Simulation summary

## bare (111)-oriented copper surface, ordered monolayer of the phosphonic acid C6H6F9O3P (R-PO(OH)2 → RPO3H* + ½ H2, R = 1H,1H,2H,2H-perfluorohexyl), packing density 3.64 molecules/nm², 2 per supercell
BEEF-vdW on rev-vdW-DF2 geometries results
remark: not checked against measurements
grafting energy per molecule from the vapour onto the ungrafted surface (favourable when negative): -1.32 eV
work function of the unfunctionalized surface: 4.97 eV